DFT results

| Compound | Space group | System | Theory | Result | experiment |
|---|---|---|---|---|---|
| CaMn2 intermetallic | #194 | - | r²SCAN | volume 21.7 Å³/atom | - |
| uranium boride UB4 | #47 | - | GGA-PBE | density 9.16 g/cm³; energy above competing phases 180 meV/atom; cohesive energy 6.58 eV/atom; states at Fermi level 0.95 per eV per atom | UB4 (D1e, P4/mbm): density = 9.32 g/cm³ (directly measured); UB4 (tetragonal, P4/mbm): cohesive energy = 6.36 eV per atom (atomization energy from thermochemical data at 298 K) |
| MgMn3As2 | P-62m | - | r²SCAN | formation energy -0.37 eV/atom | - |
| CoSiSe | #14 | - | HSE | calculated band gap 0.40 eV | - |
| chromium iridium silicide Cr6IrSi | #200 | - | GGA-PBE | bulk modulus 262 GPa | - |
| Li3ScBi2 | Pn-3m | - | r2SCAN+rVV10 | volume 25.0 Å³/atom | - |
| lithium calcium aluminum hydride Li3Ca4Al2H9 | #107 | - | r²SCAN | mass that the first step gives off as H2 0.62 % | - |
| SnRu2Se2I4 | #12 | - | r²SCAN | largest atomic moment 0.36 μB; magnetisation 0.00 T; lead of parallel spins over the best other order -10 meV per magnetic atom | - |
| Tl2ZnCl4 | I-42m | - | r2SCAN, harmonic | lowest optical phonon at Γ (negative if imaginary) by r2SCAN 10 cm⁻¹; highest phonon at Γ without the LO shift by r2SCAN 272 cm⁻¹; lowest phonon among the waves that double the cell (negative if imaginary) by r2SCAN -13 cm⁻¹; most imaginary phonon (negative, or 0 if there is none) by r2SCAN -13 cm⁻¹; top of the phonon spectrum by r2SCAN 289 cm⁻¹ | - |
| lithium barium phosphide LiBaP7 | #40 | - | HSE | calculated band gap 2.17 eV | - |
| Mn(NH3)S | #11 | - | r²SCAN | largest atomic moment 3.91 μB; magnetisation 0.00 T; lead of parallel spins over the best other order -212 meV per magnetic atom | - |
| Rb2AsTe3 | P-1 | - | r2SCAN+rVV10 | calculated band gap 0.89 eV | - |
| PaAl3 intermetallic | #194 | - | r²SCAN | volume 19.4 Å³/atom | - |
| Li2Th5Sb4O6 | #99 | - | r²SCAN | formation energy -2.62 eV/atom | - |
| LaCuTeSe | P21/c | - | GGA-PBE | density 6.70 g/cm³; energy above competing phases -6 meV/atom; cohesive energy 4.42 eV/atom | - |
| beta-SbBr3 | - | - | r2SCAN+D4 | lattice energy 74.0 kJ/mol | - |
| MoSBr | #216 | - | G0W0 with spin-orbit coupling | calculated band gap 1.68 eV | - |
| Ra3AsI3 | #47 | compare: mixture | PBEsol against the same mixture | energy in PBEsol above the mixture of its competing phases 47 meV per atom | - |
| Eu3(AsO4)2 | R-3m | - | GGA-PBEsol | energy to lift an f electron into the empty bands, in the Hubbard-I limit 2.7 eV | - |
| iron ruthenium fluoride FeRuF6 | #148 | - | r2SCAN+rVV10 | energy above competing phases 14 meV/atom | - |
| lanthanum gallium germanide La4Ga9Ge | #38 | - | r²SCAN | net magnetic moment 0.00 μB/atom | - |
| Li7Pt2 intermetallic | #164 | - | r²SCAN | formation energy -0.38 eV/atom | - |
| sodium bismuth titanium oxide NaBiTi2O6 | #36 | - | r2SCAN+rVV10 | density 5.81 g/cm³; energy above competing phases 19 meV/atom; cohesive energy 5.75 eV/atom | Na0.5Bi0.5TiO3 (alloy, rhombohedral perovskite, R3c): density = 6.01 g/cm³ (ceramic, X-ray density, powder XRD Rietveld) |
| lithium beryllium titanium oxide Li2BeTiO4 | #20 | - | r²SCAN | formation energy -2.83 eV/atom | - |